In3GaSe4 [P3m1], +0.5% uniaxial strain along [0001]
functional: PBE+D3(BJ)
unit cell dimension a: 3.960 angstrom
lattice constant c: 16.68 angstrom
crystallographic density D_x: 5.351 g/cc
average nearest-neighbor distance: 2.617 angstrom
smallest first-neighbour distance of gallium: 2.539 angstrom
maximum distance from Ga to its first-shell neighbors: 2.629 angstrom

tetragonal CdNi2GeO5 [P4/nmm, tetragonal]
functional: PBE+U
unit cell dimension a: 6.663 angstrom
lattice constant c: 4.905 angstrom

orthorhombic MoGeSi [Cmcm, orthorhombic], (010)-plane biaxial strain: -1%
functional: PBE
unit cell dimension a: 4.593 angstrom
unit-cell parameter b: 8.110 angstrom
lattice constant c: 4.588 angstrom
crystallographic density D_x: 7.642 g/cc
average nearest-neighbor distance: 2.632 angstrom
smallest first-neighbour distance of molybdenum: 2.631 angstrom

tetragonal WIrO6 [P4/mmm, tetragonal]
functional: PBE
unit cell dimension a: 5.366 angstrom
lattice constant c: 3.790 angstrom
crystallographic density D_x: 7.183 g/cc
average nearest-neighbor distance: 1.895 angstrom
smallest first-neighbour distance of iridium: 1.895 angstrom
maximum distance from Ir to its first-shell neighbors: 1.896 angstrom